According to r²SCAN, a (10$\bar{1}$1)-oriented SnZr$_{2}$C MAX phase surface [P6$_{3}$/mmc] has a surface energy γ of 1.8 J m-2.
At the r²SCAN level, tetragonal Cu$_{2}$AgSbSe$_{4}$ [I$\bar{4}$2m] shows a B$_{0}$ of 59 GPa.